DFT results

defect chalcopyrite ZnGa2Te4 by LDA => harmonic average of the effective mass of holes over crystal directions 0.185 m₀
half-Heusler TiNiSn, +0.75% biaxial strain parallel to (001) by GGA-PBE => min. optical phonon freq. at Γ (imag. as negative) 208.8 cm⁻¹
GeSb2S4, sheet, fixed GeSb2Se4 cell by rev-vdW-DF2 (remark: doubtful) => work function Φ 6.39 eV
MgMnSeTe (space group Pm) by GGA-PBE => maximum atom-resolved spin moment 4.577 μB